Computed values

Compound	Space group	Case	Method	Surface energy [J/m²]
orthorhombic Al2Sn2Sr3 (100) surface	Immm	t_film = 8.9 Å	r2SCAN	0.88
tetragonal Co4Mn (110) surface	I4/m	t_film = 7.7 Å	MEAM (force field)	1.99